Computed values

## K2HgGeSe4 (space group I-42m), (100) surface, 15.9 Å film
vdW-DF3-opt1 results
remark: doubtful: it includes the strain energy of another functional's geometry
surface energy: 0.3 J/m2

## KTiS2 (space group R3m), (11-20) surface, 3.5 Å film
PET-OMAD-S (machine-learned potential) results
remark: doubtful: the cell's symmetry or starting geometry may have kept it from a lower structure
surface energy: 0.3 J/m2

## Ti-Pt-Ag-Al compound Ti2PtAgAl2 (space group P-6m2), (11-20) facet, 6.6 Å film
EAM (force field) results
surface energy: 1.2 J/m2

## Rh2Pd13 (space group P-1), (100) surface, 9.0 Å film
r2SCAN results
surface energy: 1.9 J/m2

## BaCaCdPAs (100) (space group Cmc2_1), 8.7 Å film
PET-MAD-S 1.6+D3(BJ) (machine-learned potential) results
surface energy: 1.1 J/m2

## Pd3Zn2Al2 (space group R-3m), (0001) surface, 13.6 Å film
MACE-MPA-0 (machine-learned potential) results
surface energy: 1.0 J/m2

## LaRhNiSi2 (lanthanum rhodium nickel silicide) (space group I-4m2), (100) facet, 6.1 Å film
MACE-MPA-0 (machine-learned potential) results
surface energy: 1.3 J/m2

## GaAl4P2As3 (space group R3m), (11-20) surface, 7.9 Å film
LDA results
remark: doubtful: it includes the strain energy of another functional's geometry
surface energy: 0.9 J/m2

## TaNiP (tantalum nickel phosphide) (space group Pnma), (100) facet, 6.0 Å film
r2SCAN+rVV10 results
surface energy: 2.9 J/m2

## Ta-Rh-Al compound TaRh2Al (space group P4/mmm), (110) facet, 8.1 Å film
PET-OMAD-S (machine-learned potential) results
surface energy: 2.4 J/m2

## Y6SiTe3S2 (010) (space group C2/m), 12.2 Å film
PET-OMat-S (machine-learned potential) results
surface energy: 0.7 J/m2

## La2AsSe (001) (space group I4_1/amd), 9.1 Å film
PET-OMAD-S (machine-learned potential) results
surface energy: 0.5 J/m2